Calculated properties

Al$_{3}$CoW$_{2}$ in R$\bar{3}$m, biaxially strained by -1.5% in the (0001) plane / LAK / electronic DOS in a window of about ±0.2 eV centered on the Fermi energy: 0.267 states/eV per atom
distrontium iridium tetroxide in I4/mmm / r2SCAN meta-GGA / electronic DOS in a window of about ±0.2 eV centered on the Fermi energy: 0.511 states/eV per atom